Computed values

MgCdZn$_2$Se$_4$ (space group Cm); DFT-LDA; calculated band gap: 0.96 eV
ScZrN$_2$ (space group P4/mmm), (110) slab, d$_{slab}$ = 4.5 Å; HSE06 hybrid DFT; mean density of states in a window of roughly ±0.2 eV centred on E$_F$: 0.279 states/eV per atom
V$_2$Mo$_3$ (space group R$\bar{3}$m), (10$\bar{1}$1) slab, d$_{slab}$ = 7.2 Å; r2SCAN meta-GGA; mean density of states in a window of roughly ±0.2 eV centred on E$_F$: 1.043 states/eV per atom
Y$_4$Ge$_2$N (space group I4/mmm), Sn at the Ge position (SnGe), 1/10 substitution; MACE-MPA-0 (machine-learned potential); substitutional energy: -0.12 eV
InSnCrF$_6$ (space group P3); LDA+U (remark: doubtful); hole eff. mass (directional harmonic avg.): 3.257 m_0
Nb2W2S7Te (space group P3m1), Ta substituting for W (site 2 of 2), 1 in 6; MS0 (remark: doubtful: it includes the strain energy of another functional's geometry); substitutional energy: -1.15 eV
La$_3$Se$_4$ (space group I$\bar{4}$3d); DFT-LDA; mean density of states in a window of roughly ±0.4 eV centred on E$_F$: 0.722 states/eV per atom
Sn$_4$PtS$_8$Se$_2$ (space group Cm); rVV10; V/N: 23.6 Å^3/atom
Ir$_3$NiSi$_2$ (space group P$\bar{4}$m2), neutral Ni vacancy (VNi), 24-atom supercell, referenced to the pure elements; r2SCAN-L (remark: doubtful: it includes the strain energy of another functional's geometry); formation energy: 1.42 eV
V5Mo4Rh (space group P4/mmm), (101) surface, 11.9 Å film; DFT (PBEsol); vacuum work function: 3.79 eV
Chevrel-phase SrMo$_6$Se$_8$, Ti at the Mo position (TiMo), 1/12 substitution; HSE06 hybrid DFT (remark: doubtful: it includes the strain energy of another functional's geometry); substitutional energy: -1.52 eV
Ti$_4$Al$_5$ (space group I4/mmm), neutral interstitial He (He$_{\mathrm{i}}$), supercell of 27 atoms; HSE06 hybrid DFT; mean density of states in a window of roughly ±0.4 eV centred on E$_F$: 0.489 states/eV per atom